According to PBEsol+D3, HgN4H8Cl2 [C2/m] (remark: doubtful: it includes the strain energy of another functional's geometry) has a formation energy per atom of -0.5 eV atom⁻¹.
According to r²SCAN+rVV10, C$_{3}$H$_{6}$N$_{8}$O$_{6}$ [P-1, #2] (pressure: 2 GPa) (remark: doubtful) has a harmonic average of the effective mass of holes over crystal directions of 3.944 m_0.
At the M11-L level, SrSbO$_{3}$ [C2/m, #12] (remark: doubtful) shows a harmonic average of the effective mass of holes over crystal directions of 0.963 m_0.
At the EAM (force field) level, Co6Pd5Ni [Immm] (remark: doubtful: it relaxed to a cell whose proportions differ from the given one's by over 8%) shows a lowest optical-branch frequency at the BZ center (negative for an imaginary mode) of 90.90 cm⁻¹.
According to MS1, Mg$_{2}$Pb$_{2}$SeTe$_{3}$ [P-4m2, #115] has a computed electronic band gap of 0.6 eV.
At the SevenNet-l3i5 (machine-learned potential) level, CuNi4In [P-6m2] shows a B$_{0}$ of 151 GPa.
At the r²SCAN level, Fe$_{6}$BGe$_{2}$ [P-62m, #189] shows a density of electronic states g(E) within roughly 0.2 eV on either side of the Fermi level of 0.440 states/eV per atom, a near-E$_{F}$ spin polarization of -69.22 %, a polycrystalline shear modulus in the Voigt-Reuss-Hill approximation of 84.56 GPa, an E$_{VRH}$ of 219.1 GPa, a single-crystal elastic constant C11 of 278.7 GPa and a single-crystal elastic constant C12 of 125.7 GPa.
According to r²SCAN, CuRbSi$_{2}$ [P4$_{2}$/mmc, #131] has an electron effective mass of 0.20 m_0.
At the SevenNet-l3i5 (machine-learned potential) level, SnTl$_{2}$I$_{6}$ [Fm-3m, #225] shows a lowest optical-branch frequency at the BZ center (negative for an imaginary mode) of -30.33 cm⁻¹.
According to HSE06, PtPdAuGa [P4mm] (remark: without LO-TO splitting) has a highest phonon wavenumber at q = 0 (without LO–TO splitting) of 220 cm⁻¹.
According to vdW-DF3-opt2, HgNaF$_{3}$ [R3c, #161] has an electron effective mass of 0.47 m_0.
According to PBEsol, TiZr$_{3}$Ba$_{4}$O$_{12}$ [P4/mmm, #123] (pressure: 2 GPa) has an electron effective mass of 0.69 m_0.